intermetallic LaY₂In₃ in P4/mmm, (110) slab, film thickness 5.3 Å
functional: PBEsol
calculated band-gap energy: 0.00 eV

chalcopyrite ZnGeSb₂ in I4̄2d
functional: MACE-MPA-0 (machine-learned potential)
C44: 22.04 GPa
Γ-point frequency of the computational cell's topmost phonon branch: 202.4 1/cm
isotropic Poisson ratio (VRH): 0.354
polycrystalline longitudinal sound velocity: 3.561 km/s
transverse elastic wave velocity in the polycrystal: 1.692 km/s
θ_D from the mean sound velocity: 183.6 K

Cs₃GaF₆ (cesium gallium fluoride) in R3̄, (112̄0) slab, film thickness 10.1 Å
functional: r²SCAN
remark: doubtful: the cells may differ in a second way, such as a distortion that only some of them made, so their differences needn't come from the stated change
surface energy σ: 0.30 J/m2

BaPbCl₄ (barium lead chloride) in P4/mmm, (101) slab, film thickness 8.2 Å
functional: rSCAN
ionisation energy: 7.22 eV